Simulation summary

- W3Mo2Ge2Si8 in C2/m: r2SCAN lattice parameter along the a axis 7.883 angstrom, lattice parameter b 4.571 angstrom, cell parameter along the c axis 12.08 angstrom